First-principles data

1. gaseous VF4, name: vanadium tetrafluoride: ωB97X-D3(BJ) (remark: a structure keeps a stray imaginary mode) centre-to-ligand V–F distance 1.718 angstrom, minimum F-V-F angle 106 °, largest ∠F–V–F 116 °